{"compound": "ordered Mg₀.₅Zn₀.₅", "space_group": "Pm-3m", "system": "under an applied pressure of 2.5 GPa", "method": "PBEsol", "lattice constant a [Å]": 3.211, "density [g/cm³]": 4.497, "mean distance to the nearest neighbour [Å]": 2.781, "shortest distance from Mg to its first shell of neighbours [Å]": 2.781, "longest distance from Mg to its first shell of neighbours [Å]": 2.781, "change in volume [%]": -4.029}